Calculated properties

Mo(CO)₆(ads) → Mo(CO)₅(ads) + CO(ads) on O-covered Mo(110), initial O coverage 11.4 atoms nm⁻², lateral cell area: 1.75 nm² by harmonic transition-state theory on rev-vdW-DF2 (remark: this method missed its lab check on clean surfaces' barriers; the layer has a lower arrangement that the search missed; the layer rearranges into a higher form than its reference, and a lower one may exist; may be too fast, as any rise to the separated fragments isn't counted) => decadic logarithm of the reactive sticking coefficient at 300 °C in the absence of blocking by the layer -1.4
the reaction RuO3* → RuO2* + O* on Ru(0001) precovered with 3.9 C per nm², 1.02 nm² cell by harmonic transition-state theory on r2SCAN+rVV10//rev-vdW-DF2 (remark: the same calculation in rev-vdW-DF2 missed its lab check on clean surfaces' barriers; the search may have missed a lower arrangement of the layer; any barrier to entering the layer is left out) => decadic logarithm of the reactive sticking coefficient at 300 °C in the absence of blocking by the layer 0.0
SiH$_4$* → SiH$_3$* + H* on acac-precovered Rh(111) (1.3 acac/nm²), 1.57 nm² cell, acac: acetylacetonate by harmonic transition-state theory on optB88-vdW//rev-vdW-DF2 (remark: the same calculation in rev-vdW-DF2 missed its lab check on clean surfaces' barriers; the path may rise further; only an estimate, as no saddle converged; further bonds break past the saddle) => decadic logarithm of the reactive sticking coefficient at 300 °C in the absence of blocking by the layer -0.3